[PET-MAD-S 1.6 (machine-learned potential)] hexagonal YPdZn(10-10) slab (P-62m, #189), t_film = 12.5 Å: surface energy per unit area = 1.49 J/m2
[HSE06 hybrid DFT] hexagonal TaReSi(10-10) slab (P-62m, #189), t_film = 11.8 Å (remark: doubtful: it includes the strain energy of another functional's geometry): surface energy per unit area = 2.66 J/m2
[r2SCAN meta-GGA] orthorhombic SrAu2SnS4(010) slab (I222, #23), t_film = 15.2 Å: surface energy per unit area = 0.37 J/m2
[HISS] hexagonal Zr2Sn(10-10) slab (P6_3/mmc, #194), t_film = 8.7 Å (remark: doubtful: it includes the strain energy of another functional's geometry): surface energy per unit area = 1.87 J/m2